When a neutral Zrᵢ center in tetragonal Al₂RhZr in P4/mmm (vs. pure elements, 32 atoms/cell) is calculated with PET-OMat-S (machine-learned potential), the formation enthalpy is 4.40 eV.

When a neutral Se_Te center (next to 3 W) in triclinic MoW₃Se₅Te₃ in P1 (vs. pure elements, 24 atoms/cell) is calculated with r2SCAN+rVV10, the formation enthalpy is -0.80 eV.

When a neutral Bᵢ center in orthorhombic In₇Ag₄Au in Amm2 (vs. pure elements, 24 atoms/cell) is calculated with MACE-MPA-0 (machine-learned potential), the formation enthalpy is 2.00 eV.

We ran PET-MAD-S 1.6 (machine-learned potential) on a neutral v_Pt center (site 2 of 4) in orthorhombic Pt₂GeSi in Pmc2₁ (vs. pure elements, 32 atoms/cell) and found that its formation enthalpy is 1.61 eV.

We ran HSE06 on a neutral v_N center in AlHf₂N MAX phase in P6₃/mmc (vs. pure elements, 32 atoms/cell) (remark: doubtful: it includes the strain energy of another functional's geometry) and found that its formation enthalpy is 4.49 eV.

When a neutral v_Y center in tetragonal PdPt₂Y in P4/mmm (vs. pure elements, 32 atoms/cell) is calculated with HSE06 (remark: doubtful: it includes the strain energy of another functional's geometry), the formation enthalpy is 6.43 eV.

We ran r2SCAN on a neutral Sb_Mg center in orthorhombic MgCaSb₂ in Pmmn (vs. pure elements, 32 atoms/cell) and found that its formation enthalpy is 2.54 eV.

We ran r2SCAN on a neutral H interstitial in CaPdIn in P31m (27-atom cell, from the pure elements) and found that its formation enthalpy is -0.19 eV.